Simulation summary

- α-cristobalite SiO2(101) at a hydroxyl coverage of 4.9 nm⁻² (one OH per silanol Si), reaction O-Al(iBu)2* + H2O → O-Al(iBu)(OH)* + isobutane (co-reactant's ligand exchange; following O-H* + Al(iBu)3 → O-Al(iBu)2* + isobutane; the grafted Al is bonded to one O and one OH of the surface), 1.63 nm² cell: transition-state theory on HSE06-D3(BJ)//r²SCAN+rVV10 with a CCSD(T) cluster correction (remark: r2SCAN+rVV10 missed its lab check on barriers) log10 of the rate constant (s⁻¹) for reaction from the adsorbed state at 400 °C 6.6
- non-crystalline InGaZnO4, O atom (bonded to 2 In and 1 Ga; 3.55 Å from the defect) at interstitial H (charge +1; as a hydroxyl; nearest metals Ga at 2.3 Å, In at 2.5 Å, Zn at 2.5 Å, In at 2.8 Å and In at 3.4 Å): LAK on r²SCAN geometries (remark: such values missed their lab check; a learned potential made the glass; includes a lasting rearrangement of the glass) C_Q(¹⁷O) 4.58 MHz